DFT results

- TiW3 (Fm-3m), (110) surface, ending in TiW3 over TiW3: r2SCAN Δz of surface Ti (positive away from the slab center) 0.05 angstrom, Δz of surface W (positive away from the slab center) -0.08 angstrom